DFT results

adsorbate-free Ru(0001), Al atom (in CH3AlCl; bonded to C and Cl, and to 3 Ru of the surface) of reacted AlMeCl2 (split into CH3AlCl (on Ru) and Cl (on Ru)), coverage 0.99 per nm² / r2SCAN ΔSCF on r2SCAN+rVV10 geometries (remark: its lab check passed, but had no case like this; its calibration, in a metal, may not carry over; other products may be lower) / aluminum 2p3/2 electron binding energy below the Fermi level after calibration against a single experimental peak: 72.42 eV
amorphous Al2O3 with a surface OH density of 7.2 nm⁻², surface Al atom (bonded to 5 O, and to N of the adsorbate; 1.9 Å below the adsorbate-free surface's top heavy atom) beside intact adsorbed HNMe2, coverage 0.90 per nm² / PBEsol ΔSCF on r2SCAN+rVV10 geometries (remark: one small patch, and a learned potential made the glass; the surface is metastable, as it has a lower form; its calibration, in a metal, may not carry over) / binding energy Eb of the aluminum 2p3/2 level with respect to the vacuum level of the surface without adsorbates (calibrated to one measured line): 79.44 eV
bare, unpassivated NiSi(010) (space group No. 62, Pnma setting, b shortest), Al atom (in CH3AlCl; bonded to C and Cl, and to Ni and Si of the surface) of reacted AlMe2Cl (split into CH3AlCl (on Ni and Si) and CH3 (on Si)), coverage 0.89 per nm² / RPBE ΔSCF on r2SCAN+rVV10 geometries (remark: its lab check passed, but had no case like this; the thin slab distorts; the surface is metastable, as it has a lower form; its calibration, in a metal, may not carry over; other products may be lower) / aluminum 2p3/2 electron binding energy below the Fermi level after calibration against a single experimental peak: 72.87 eV
adsorbate-free Mo(110), Al atom (bonded to O and 2 C, and to 2 Mo of the surface) of intact adsorbed AlMe2(OiPr), coverage 0.89 per nm² / PBEsol ΔSCF on r2SCAN+rVV10 geometries (remark: its lab check passed, but had no case like this; its calibration, in a metal, may not carry over; at best metastable, as a reacted form is lower) / aluminum 2p3/2 electron binding energy below the Fermi level after calibration against a single experimental peak: 72.71 eV
hydroxylated α-cristobalite SiO2(101) (single silanols, 4.9 OH/nm²), Al atom (in C12H31AlN3; bonded to 3 N, and to O of the surface) of reacted Al(NEt2)3 (turned into C12H31AlN3 (with H from the slab, on O)), coverage 0.61 per nm² / r2SCAN ΔSCF on r2SCAN+rVV10 geometries (remark: its lab check passed, but had no case like this; its calibration, in a metal, may not carry over; other products may be lower) / binding energy Eb of the aluminum 2p3/2 level with respect to the vacuum level of the surface without adsorbates (calibrated to one measured line): 79.12 eV
bare RuAl(110), surface Al atom (bonded to 6 Ru and 2 Al, and to F of the adsorbate; level with the adsorbate-free surface's top heavy atom; one of 2 alike) beside reacted F2 (split into 2 × F (on Al and Ru)), coverage 1.00 per nm² / r2SCAN ΔSCF on r2SCAN+rVV10 geometries (remark: its lab check passed, but had no case like this; its calibration, in a metal, may not carry over; other products may be lower) / aluminum 2p3/2 electron binding energy below the Fermi level after calibration against a single experimental peak: 72.32 eV
AlN(10-10) (clean surface), surface Al atom (bonded to 3 N, and to Cl of the adsorbate; 0.1 Å above the adsorbate-free surface's top heavy atom) beside reacted SiCl4 (split into Cl3Si (on Al and N) and Cl (on Al)), coverage 1.08 per nm² / HSE06 ΔSCF on r2SCAN+rVV10 geometries (remark: its lab check passed, but had no case like this; its calibration, in a metal, may not carry over; other products may be lower) / binding energy Eb of the aluminum 2p3/2 level with respect to the vacuum level of the surface without adsorbates (calibrated to one measured line): 78.62 eV
NiAl(110) (clean surface), surface Al atom (bonded to 6 Ni and 3 Al, and to F and S of the adsorbate; 0.1 Å above the adsorbate-free surface's top heavy atom) beside reacted SF4 (split into S (on Al and Ni), 2 × F (on Al and Ni) and 2 × F (on Al)), coverage 1.08 per nm² / r2SCAN ΔSCF on r2SCAN+rVV10 geometries (remark: its lab check passed, but had no case like this; its calibration, in a metal, may not carry over; other products may be lower) / aluminum 2p3/2 electron binding energy below the Fermi level after calibration against a single experimental peak: 73.31 eV
bare Al(111), surface Al atom (bonded to 9 Al, and to Mo of the adsorbate; 0.1 Å below the adsorbate-free surface's top heavy atom) beside the adsorbed product of the step MoO2Cl2 → MoO2Cl* + Cl*, coverage 0.91 per nm² / r2SCAN ΔSCF on r2SCAN+rVV10 geometries (remark: its lab check passed, but had no case like this; not fully relaxed in its magnetic state; the product may have lower forms) / aluminum 2p3/2 electron binding energy below the Fermi level after calibration against a single experimental peak: 72.32 eV / Al 2p3/2 BE shift from the substrate signal: -0.33 eV / initial-state Al 2p3/2 chemical shift referenced to the substrate signal: -0.41 eV / Al 2p3/2 final-state shift vs. the substrate line: 0.08 eV
β-Si3N4 (0001) with surface densities of 6.0 nm⁻² for NH2 and 6.0 nm⁻² for NH, Al atom (bonded to 3 N, and to N of the surface) of intact adsorbed Al(NMe2)3, coverage 0.67 per nm² / r2SCAN ΔSCF on r2SCAN+rVV10 geometries (remark: its lab check passed, but had no case like this; its calibration, in a metal, may not carry over) / binding energy Eb of the aluminum 2p3/2 level with respect to the vacuum level of the surface without adsorbates (calibrated to one measured line): 76.64 eV
Si(100)-(2×1):H,OH with one of each on every dimer and all OH along the same edge of the row, Al atom (bonded to 3 Cl, and to O of the surface) of intact adsorbed AlCl3, coverage 0.85 per nm² / r2SCAN ΔSCF on r2SCAN+rVV10 geometries (remark: its lab check passed, but had no case like this; its calibration, in a metal, may not carry over) / binding energy Eb of the aluminum 2p3/2 level with respect to the vacuum level of the surface without adsorbates (calibrated to one measured line): 79.68 eV
Si0.5Ge0.5(100)-(2×1) slab whose dimer atoms each carry one H, Al atom (bonded to H and 3 Cl) of intact adsorbed AlCl3, coverage 0.82 per nm² / PBEsol ΔSCF on r2SCAN+rVV10 geometries (remark: its lab check passed, but had no case like this; one random arrangement of the alloy; its calibration, in a metal, may not carry over) / binding energy Eb of the aluminum 2p3/2 level with respect to the vacuum level of the surface without adsorbates (calibrated to one measured line): 79.36 eV
adsorbate-free W(110), Al atom (in C4H10AlO; bonded to O and C, and to 2 W of the surface) of reacted AlMe2(OiPr) (split into C4H10AlO (on W) and CH3 (on W)), coverage 0.88 per nm² / PBEsol ΔSCF on r2SCAN+rVV10 geometries (remark: its lab check passed, but had no case like this; its calibration, in a metal, may not carry over; other products may be lower) / aluminum 2p3/2 electron binding energy below the Fermi level after calibration against a single experimental peak: 72.65 eV
surface-hydroxylated m-HfO2(-111) (2.3 OH_t and 2.3 OH_br per nm²), Al atom (bonded to 3 C, and to 2 O of the surface) of intact adsorbed AlMe3, coverage 0.76 per nm² / HSE06 ΔSCF on r2SCAN+rVV10 geometries (remark: its lab check passed, but had no case like this; its calibration, in a metal, may not carry over) / binding energy Eb of the aluminum 2p3/2 level with respect to the vacuum level of the surface without adsorbates (calibrated to one measured line): 78.22 eV
gaseous tris(diethylamido)aluminium (Al(NEt2)3), Al atom (bonded to 3 N), isolated molecule / r2SCAN ΔSCF on r2SCAN+rVV10 geometries (remark: its lab check passed, but lacked some of these elements; its calibration, in a metal, may not carry over) / Al 2p3/2 ionization potential (IP, relative to vacuum, aligned to one experimental line): 78.49 eV